Simulation summary

BaSrPt2Ga2 in P-3m1, trigonal was studied in PBEsol, where its density of states within about 0.4 eV of the Fermi energy equals 0.637 states/eV per atom.
Within BLYP, a neutral Ge interstitial in La3Pt4Ge2 in C2/m (27-atom cell, from the pure elements) (remark: doubtful: it includes the strain energy of another functional's geometry) is found to have a formation energy of 1.4 eV.
A (11-20) film of V3PO7 (about 8 Å thick (on the ordered crystal's own axes), with Ti for the outermost V) was studied in PBEsol+U, where its maximum local spin moment equals 2.718 Bohr magnetons.
Within HSE06, O-site F (site 4 of 7) in Na2ZrGe2O7 in P-1, triclinic (1 in 14) is found to have a lattice constant a of 5.617 Å, a lattice parameter b of 6.712 Å, a lattice constant c of 9.387 Å, an average nearest-neighbor distance at the doped site of 2.124 Å and a relative change in mean atomic volume of 2.824 %.
the (110) Heusler TiRu2Si surface (6.3 Å film) was studied in HISS, where its density of states within about 0.2 eV of the Fermi energy equals 0.296 states/eV per atom.
Mg2SnSiAs4 in I-4, tetragonal was studied in MS2, where its theoretical bandgap equals 1.6 eV.
A (001) film of Au3Ga2Al (about 10 Å thick ({001} on the underlying tetragonal axes), with Cu for the outermost Au) was studied in HSE06, where its density of states within about 0.2 eV of the Fermi energy equals 0.169 states/eV per atom.
Within r²SCAN, ordered Si0.5Ge0.5C in Cm, monoclinic is found to have an energy relative to the composition-weighted average of SiC and GeC in their P63mc forms of 6.423 meV/atom.